Simulation summary

Nb3WCN3 in P3m1, #156 | MACE-MPA-0 (machine-learned potential) | elastic stiffness coefficient c44: 96.93 GPa | Poisson's ratio νH in the Hill approximation: 0.330 | aggregate compressional wave velocity VP: 7.374 km s⁻¹ | transverse wave speed cT in a polycrystalline solid: 3.719 km s⁻¹ | θD^el: 561.6 K
Hf5MnRh4 in P4/mmm, #123 | MACE-MPA-0 (machine-learned potential) | elastic stiffness coefficient c44: 57.80 GPa | Poisson's ratio νH in the Hill approximation: 0.362 | aggregate compressional wave velocity VP: 4.147 km s⁻¹ | transverse wave speed cT in a polycrystalline solid: 1.926 km s⁻¹ | θD^el: 250.5 K
CaMg2CdSe4 in I4/mmm, #139 | DFT (LDA) | elastic stiffness coefficient c44: 31.59 GPa | Poisson's ratio νH in the Hill approximation: 0.264 | aggregate compressional wave velocity VP: 4.857 km s⁻¹ | transverse wave speed cT in a polycrystalline solid: 2.751 km s⁻¹ | θD^el: 326.7 K
TlAlSe2 in I4/mcm, #140 | DFT-PBEsol | elastic stiffness coefficient c44: 15.49 GPa | Poisson's ratio νH in the Hill approximation: 0.284 | aggregate compressional wave velocity VP: 2.970 km s⁻¹ | transverse wave speed cT in a polycrystalline solid: 1.631 km s⁻¹ | θD^el: 184.7 K
Te2As2S in R-3m, #166 | PET-OMat-S+D3(BJ) (machine-learned potential) | elastic stiffness coefficient c44: 13.80 GPa | Poisson's ratio νH in the Hill approximation: 0.275
ScCu5 in P6/mmm, #191 | PET-MAD-S 1.6 (machine-learned potential) | elastic stiffness coefficient c44: 50.57 GPa | Poisson's ratio νH in the Hill approximation: 0.293
Mg2RhAl3 in P63/mmc, #194 | PET-OMat-S (machine-learned potential) | elastic stiffness coefficient c44: 46.57 GPa | Poisson's ratio νH in the Hill approximation: 0.299 | aggregate compressional wave velocity VP: 6.312 km s⁻¹ | transverse wave speed cT in a polycrystalline solid: 3.380 km s⁻¹ | θD^el: 437.5 K
Ba4PBiO in I4mm | MACE-MPA-0 (machine-learned potential) | elastic stiffness coefficient c44: 12.36 GPa | Poisson's ratio νH in the Hill approximation: 0.295 | aggregate compressional wave velocity VP: 3.201 km s⁻¹ | transverse wave speed cT in a polycrystalline solid: 1.726 km s⁻¹ | θD^el: 174.4 K
CoPt2Ni2 in R3m, #160 | MACE-MPA-0 (machine-learned potential) | elastic stiffness coefficient c44: 60.79 GPa | Poisson's ratio νH in the Hill approximation: 0.338 | aggregate compressional wave velocity VP: 4.804 km s⁻¹ | transverse wave speed cT in a polycrystalline solid: 2.374 km s⁻¹ | θD^el: 335.2 K
TiCrAlC in P-6m2 | MACE-MPA-0 (machine-learned potential) | elastic stiffness coefficient c44: 114.9 GPa | Poisson's ratio νH in the Hill approximation: 0.228 | aggregate compressional wave velocity VP: 8.000 km s⁻¹ | transverse wave speed cT in a polycrystalline solid: 4.746 km s⁻¹ | θD^el: 675.9 K
Hf3Zr2Nb2N7 in R3m, #160 | SevenNet-l3i5 (machine-learned potential) | elastic stiffness coefficient c44: 136.2 GPa | Poisson's ratio νH in the Hill approximation: 0.321
magnesium selenate in I-4, #82 | MACE-MPA-0 (machine-learned potential) | elastic stiffness coefficient c44: 6.66 GPa | Poisson's ratio νH in the Hill approximation: 0.262 | aggregate compressional wave velocity VP: 3.246 km s⁻¹ | transverse wave speed cT in a polycrystalline solid: 1.843 km s⁻¹ | θD^el: 226.2 K
SrCa2Al in P4/mmm, #123 | SevenNet-0 (machine-learned potential) | elastic stiffness coefficient c44: 11.24 GPa | Poisson's ratio νH in the Hill approximation: 0.378 | aggregate compressional wave velocity VP: 3.143 km s⁻¹ | transverse wave speed cT in a polycrystalline solid: 1.392 km s⁻¹ | θD^el: 140.3 K
Na2BeGeCl6 in R3, #146 | DFT-r2SCAN | elastic stiffness coefficient c44: 7.89 GPa | highest zone-center phonon frequency of the computed cell: 709.5 cm⁻¹ | Poisson's ratio νH in the Hill approximation: 0.306 | aggregate compressional wave velocity VP: 3.495 km s⁻¹ | transverse wave speed cT in a polycrystalline solid: 1.847 km s⁻¹ | θD^el: 210.3 K
Pt4Cu in R-3m, #166 | MEAM (force field) | elastic stiffness coefficient c44: 53.34 GPa | Poisson's ratio νH in the Hill approximation: 0.385 | aggregate compressional wave velocity VP: 4.105 km s⁻¹ | transverse wave speed cT in a polycrystalline solid: 1.776 km s⁻¹ | θD^el: 244.7 K
BaCa2Br6 in P-31m, #162 | PET-OMat-S (machine-learned potential) | elastic stiffness coefficient c44: 9.96 GPa | Poisson's ratio νH in the Hill approximation: 0.336 | aggregate compressional wave velocity VP: 2.918 km s⁻¹ | transverse wave speed cT in a polycrystalline solid: 1.450 km s⁻¹ | θD^el: 143.9 K